First-principles data

WS2, sheet, two layers, turned 180°, S over S
functional: RPBE
E_vac − E_VBM: 5.43 eV